Simulation summary

We ran WC on the (100) surface of In2Ga3AsSb4 [Imm2] (4.4 Å thick layer) and found that its ionization energy is 4.7 eV.
We ran GW (G₀W₀@r2SCAN) on KZnSb [P-6m2] and found that its calculated energy band gap is 1.3 eV.
When the (100) surface of RuPd2NiGe2 [P4_2/nmc] (5.5 Å thick layer) is calculated with HSE06, the DOS near E_F (about ±0.2 eV) is 0.316 states/eV per atom.
We ran r2SCAN on a neutral Pt-site vacancy (VPt) (site 1 of 4) in TiPt9Pd2 [P4/mmm] (supercell of 24 atoms) and found that its DOS near E_F (about ±0.4 eV) is 1.038 states/eV per atom.
We ran HSE06 on a neutral Se-site vacancy (VSe) in AgGa2Se4 [P-42m] (supercell of 28 atoms) and found that its DOS near E_F (about ±0.4 eV) is 0.295 states/eV per atom.
When Co3PdFe [Cmcm] is calculated with PBEsol, the density is 9.730 g/cc, the average distance from each atom to its closest neighbor is 2.455 Å, the cell length a is 2.567 Å, the cell parameter along the b axis is 22.09 Å, the lattice parameter c is 4.083 Å and the average nearest-neighbor distance around Fe (CN = 10) is 2.525 Å.
We ran r2SCAN on the (100) surface of BaBi5 [Immm] (5.1 Å thick layer) (remark: doubtful) and found that its DOS near E_F (about ±0.2 eV) is 0.338 states/eV per atom.
When Bi incorporated on the As sublattice (BiAs) in Cu3AsS4 [Pmn2_1] (1 out of 4) is calculated with HSE06 (remark: doubtful: it includes the strain energy of another functional's geometry), the substitutional energy is 1.2 eV.
We ran r2SCAN on the (11-20) surface of BaAgBi [P-6m2] (12.2 Å thick layer) and found that its work function Φ is 3.3 eV.
When CaPd2Au4 [I4/mmm] is calculated with WC, the calculated energy band gap is 0.0 eV.
We ran PET-OMat-S (machine-learned potential) on Ti6Rh8NiPd [I4/mmm] and found that its E_form is -0.7 eV atom⁻¹.
We ran EV93 on the (001) surface of anticotunnite Li2O (14.6 Å thick layer) and found that its calculated smallest valence-to-conduction band gap at the same k-point is 2.301 eV.
We ran PBEsol on a neutral Te vacancy (site 3 of 7) in MgZn6Te7 [R3m] (42-atom cell) and found that its calculated largest energy gap near the Fermi level is 0.978 eV and its calculated E_gap (HOMO-LUMO) is 0.978 eV.
We ran HSE06 on Zn incorporated on the Au sublattice (ZnAu) (4-fold site) in Sr2Au3Al4Sb [P-4m2] (1 out of 12) and found that its substitutional energy is 0.7 eV.
When the (010) surface of V4Cr3 [Cm] (7.2 Å thick layer) is calculated with BLYP, the work function Φ is 3.0 eV.
When neutral antisite Ta on the Fe sublattice (TaFe) in Ta4FeCo [I422] (supercell of 24 atoms) is calculated with PBEsol, the DOS near E_F (about ±0.4 eV) is 0.990 states/eV per atom.
We ran r2SCAN on the (110) surface of RhZnSn [F-43m] (10.7 Å thick layer) (remark: doubtful) and found that its DOS near E_F (about ±0.2 eV) is 0.481 states/eV per atom.
When Ga incorporated on the Pt sublattice (GaPt) (next to 4 Mo and 8 W) in W3Mo3Pt2 [P4mm] (1 out of 8) is calculated with r2SCAN, the cell length a is 3.955 Å, the lattice parameter c is 7.910 Å, the average nearest-neighbor distance at the 12-coordinate dopant site is 2.794 Å and the relative variation of the volume per atom is -0.177 %.
We ran HISS on pyrochlore Sc2Mn2O7 and found that its calculated largest energy gap near the Fermi level is 3.469 eV, its calculated E_gap (HOMO-LUMO) is 3.469 eV and its largest single-site spin moment (m_max) is 2.815 μB.
We ran r2SCAN+rVV10 on the (010) surface of Ni3AgSn3 [Cm] (8.2 Å thick layer) and found that its work function Φ is 4.5 eV.
We ran PBEsol on the (101) surface of Hf2Rh2Au [P4/mbm] (10.3 Å film) (remark: doubtful) and found that its DOS near E_F (about ±0.2 eV) is 0.638 states/eV per atom.
We ran AM05 on Pd incorporated on the Cu sublattice (PdCu) in Sc3Cu2Zn [P4/mmm] (doped with 12.5% palladium) and found that its DOS near E_F (about ±0.4 eV) is 0.840 states/eV per atom.
When Ge incorporated on the Ga sublattice (GeGa) (14-fold site) in MnCo4Ga3 [R-3m] (1 out of 12) is calculated with r2SCAN (remark: doubtful: it includes the strain energy of another functional's geometry), the substitutional energy is 0.0 eV.
When a neutral Pb-on-Se antisite (next to 3 Pb) in a sheet of PbSnSe2 (36-atom cell) is calculated with r2SCAN+rVV10, the net magnetic moment of the simulation cell (spin only) is 0.000 μB and the largest single-site spin moment (m_max) is 0.000 μB.
We ran HSE06 on a neutral Sn-site vacancy (VSn) in SnGe14C [P3m1] (vs. pure elements, 64 atoms/cell) (remark: doubtful: it includes the strain energy of another functional's geometry) and found that its E_form is 1.9 eV.
We ran HSE06 on Pb3CdSSe3 [P1] and found that its calculated largest energy gap near the Fermi level is 1.244 eV and its calculated E_gap (HOMO-LUMO) is 1.244 eV.
We ran r2SCAN+SOC on a neutral La vacancy (site 1 of 4) in CaLa9Y2 [P4/mmm] (24-atom cell, from the pure elements) (remark: doubtful: it includes the strain energy of another functional's geometry) and found that its E_form is 1.3 eV.
We ran vdW-DF-cx on the (010) surface of NaAuSe2 [P21/c] (8.4 Å film) and found that its conduction band minimum below the vacuum level is 4.3 eV.
When Sc2V2O7 [C2/m] is calculated with r2SCAN, the cell length a is 6.251 Å, the cell parameter along the b axis is 8.914 Å, the lattice parameter c is 5.091 Å and the interaxial angle β in the conventional cell is 99.97 deg.
We ran MACE-MPA-0 (machine-learned potential) on Ta2Co3Si [P6_3/mmc] and found that its cell volume per atom is 13 Å^3/atom.
We ran r2SCAN+SOC on the (100) surface of SrMgAg5 [I-4m2] (3.6 Å film) and found that its work function Φ is 4.2 eV.
When a neutral Fe-site vacancy (VFe) (site 2 of 2) in LaFe [P6_3/mmc] (supercell of 32 atoms) is calculated with PBEsol, the DOS near E_F (about ±0.4 eV) is 1.272 states/eV per atom, the spin polarisation in the vicinity of the Fermi level is -9.42 % and the largest single-site spin moment (m_max) is 1.403 μB.